potassium pentavanadate [P31m, trigonal] | DFT (r2SCAN) | ρ_calc: 3.02 g/cc | energy above the convex hull of competing phases: -12 meV per atom | cohesive energy per atom: 5.53 eV per atom
HgTh2N2Se2 [P42/nmc] | hybrid DFT (HSE06) | average volume per atom: 22.1 Å³ per atom
KSb4O6Br [P6/mmm, hexagonal] | r²SCAN+rVV10 | average volume per atom: 21.8 Å³ per atom
Zr2Re [I4/mmm, tetragonal] | DFT (r2SCAN) | enthalpy of formation: -0.18 eV per atom
SrHgS2 [C2/m, monoclinic] | DFT (r2SCAN) | calculated band gap E_g: 2.45 eV
CaZn4Al [Cmmm, orthorhombic] | DFT (r2SCAN) | width of the spectral range with hyperbolic behavior: 0.00 eV | chroma in the L*a*b* color space: 1 | L* value: 86 | redness (a*): -1 | CIELAB b*: -1 | minimum ħω_p over polarizations: 5.71 eV
SrLuTe2 [R-3m] | DFT (r2SCAN) | average volume per atom: 31.6 Å³ per atom
inverse spinel nickel cobalt oxide [P4122, tetragonal] | r²SCAN+U | average volume per atom: 9.7 Å³ per atom